Calculated properties

At the PBEsol level, Na4Br3I [Pm-3m, cubic] shows a hole effective mass (harmonic mean over directions) of 0.875 mₑ, a G_VRH of 10.95 GPa, an isotropic Young's modulus in the Voigt–Reuss–Hill (VRH) scheme of 27.77 GPa, a single-crystal elastic constant C11 of 42.34 GPa, a single-crystal elastic constant C12 of 8.73 GPa and a single-crystal elastic constant C44 of 8.17 GPa.

At the PBEsol level, CsRb3Se2 [P-4m2, tetragonal] shows a hole effective mass (harmonic mean over directions) of 1.988 mₑ, a G_VRH of 6.35 GPa, an isotropic Young's modulus in the Voigt–Reuss–Hill (VRH) scheme of 16.68 GPa, a single-crystal elastic constant C11 of 23.17 GPa and a single-crystal elastic constant C12 of 12.12 GPa.

According to r2SCAN, FrRb2Ag3Bi2 [R-3m] has a hole effective mass (harmonic mean over directions) of 0.567 mₑ.

According to LAK, ScPtP [F-43m, cubic] (remark: doubtful: the gap is so narrow that the bands may be inverted) has a hole effective mass (harmonic mean over directions) of 0.093 mₑ.

According to WC, CsAg3Br4 [Pm-3m] has a hole effective mass (harmonic mean over directions) of 0.800 mₑ.

According to r2SCAN, Rb2SnH6 [P-3m1, trigonal] has a hole effective mass (harmonic mean over directions) of 0.930 mₑ.

At the WC level, HfTiN2O [I4mm, tetragonal] (remark: doubtful) shows a hole effective mass (harmonic mean over directions) of 0.527 mₑ.

At the r2SCAN level, PbMg4TeS2Se2 [Cm, monoclinic] shows a hole effective mass (harmonic mean over directions) of 0.546 mₑ, a highest zone-center phonon frequency of the computed cell of 318.8 1/cm and an enthalpy of mixing ΔH_mix from the C2/m end members PbMg4S3Se2 and PbMg4Te3Se2 of 2.829 meV per atom.

According to PBEsol+D3, BaSrBiF [P4/nmm, tetragonal] has a hole effective mass (harmonic mean over directions) of 0.522 mₑ, a G_VRH of 14.11 GPa, an isotropic Young's modulus in the Voigt–Reuss–Hill (VRH) scheme of 36.91 GPa, a single-crystal elastic constant C11 of 49.41 GPa and a single-crystal elastic constant C12 of 23.98 GPa.

According to rSCAN, KAuSi2 [P4/mmm] has a hole effective mass (harmonic mean over directions) of 0.511 mₑ.

According to r2SCAN, KTlSn2Br6 [R3, rhombohedral] (remark: doubtful: it relaxed to a cell whose proportions differ from the given one's by over 8%) has a hole effective mass (harmonic mean over directions) of 0.542 mₑ, a G_VRH of 2.13 GPa, an isotropic Young's modulus in the Voigt–Reuss–Hill (VRH) scheme of 5.81 GPa, a highest zone-center phonon frequency of the computed cell of 174.8 1/cm, an enthalpy of mixing ΔH_mix from the R3c end members TlSnBr3 and KSnBr3 of 0.209 meV per atom and a Voigt-Reuss-Hill Poisson ratio ν_VRH of 0.366.

At the r2SCAN level, MgHfIrTl [F-43m, cubic] shows a hole effective mass (harmonic mean over directions) of 0.460 mₑ.

According to rVV10, Ge4F4IBr3 [Cm, monoclinic] has a hole effective mass (harmonic mean over directions) of 2.176 mₑ, a G_VRH of 9.65 GPa, an isotropic Young's modulus in the Voigt–Reuss–Hill (VRH) scheme of 24.43 GPa, a highest zone-center phonon frequency of the computed cell of 424.4 1/cm and a Voigt-Reuss-Hill Poisson ratio ν_VRH of 0.265.

According to PBEsol, CaMg2Te3 [Immm, orthorhombic] has a hole effective mass (harmonic mean over directions) of 0.305 mₑ, a G_VRH of 27.74 GPa, an isotropic Young's modulus in the Voigt–Reuss–Hill (VRH) scheme of 69.32 GPa, a Voigt-Reuss-Hill Poisson ratio ν_VRH of 0.249 and a longitudinal sound speed in the polycrystalline material of 4.197 km/s.

According to r2SCAN, LiFeF6 [P312, trigonal] (remark: doubtful) has a hole effective mass (harmonic mean over directions) of 4.510 mₑ.

According to PBEsol+D3(BJ), NaBeAs [P4/nmm] has a hole effective mass (harmonic mean over directions) of 0.275 mₑ, a G_VRH of 37.17 GPa, an isotropic Young's modulus in the Voigt–Reuss–Hill (VRH) scheme of 91.44 GPa, an energy per atom referenced to the P63/mmc structure of -33.90 meV per atom and a Voigt-Reuss-Hill Poisson ratio ν_VRH of 0.230.

At the PBEsol level, CoHgC4N4Se3S [P1, triclinic] (remark: doubtful) shows a hole effective mass (harmonic mean over directions) of 1.493 mₑ.

At the r2SCAN+rVV10 level, SrSnO2 [Pmmn, orthorhombic] shows a hole effective mass (harmonic mean over directions) of 1.560 mₑ.

At the r2SCAN+D3(BJ) level, BiGaO3 [R-3, rhombohedral] shows a hole effective mass (harmonic mean over directions) of 1.511 mₑ.

According to PBEsol, PbZn2SeTe2 [Cm, monoclinic] has a hole effective mass (harmonic mean over directions) of 0.364 mₑ.

According to PBEsol, Na4AuI2Cl [P2/m] (remark: doubtful) has a hole effective mass (harmonic mean over directions) of 0.752 mₑ.

According to PBEsol, GaAl2As3 [C2221] has a hole effective mass (harmonic mean over directions) of 0.184 mₑ, a G_VRH of 40.44 GPa, an isotropic Young's modulus in the Voigt–Reuss–Hill (VRH) scheme of 102.0 GPa, a Voigt-Reuss-Hill Poisson ratio ν_VRH of 0.262 and a H_V (empirical estimate) of 6.107 GPa.

At the SCAN+rVV10 level, CaMg2S3 [Immm, orthorhombic] shows a hole effective mass (harmonic mean over directions) of 0.564 mₑ.

According to r2SCAN+D3(BJ), BeCd2ZnSe4 [R3m] has a hole effective mass (harmonic mean over directions) of 0.339 mₑ.